Crystal	Space group	System	Method	Density of states within about 0.4 eV of the Fermi level [states/eV per atom]
Ga1 La1 Pd4	Cmmm	Pb-on-Ga substitution (PbGa), on 1 of 6 sublattice sites	optB88-vdW	0.377